Simulation summary

Compound & Symmetry & System & Functional & Result \\
\hline
aluminium arsenide & - & thin film exposing the (11-20) face, ≈9-Å-thick layer & PBE & calculated bandgap energy 0.00 eV \\
Ge7Si & R3m & Al substituting for Ge (site 3 of 7), 1 in 28 & mBJ & calculated widest gap in the density of states around EF 0.710 eV; calculated highest occupied to lowest unoccupied eigenvalue gap 0.000 eV \\